Computed values

## a regular As-As bond near the interface of Al2O3 on As-terminated In0.5Ga0.5As(001), 1.2 Å into the In0.5Ga0.5As from interface 2, the lower As-terminated (001) face of In0.5Ga0.5As against Al2O3
r²SCAN results
remark: one site in one model; one charge is only metastable; a lower state of another sort isn't counted; includes a wider rearrangement of the stack; the same calculation in HSE06 missed its lab check
thermodynamic charge transition level ε(+1/0) referenced to the In0.5Ga0.5As valence band maximum: -0.40 eV